Formula  Space group  Method  Average nearest-neighbor distance at the 8-coordinate Sn site [angstrom]
WSn3STe7  Pm, No. 6  r2SCAN+rVV10  3.195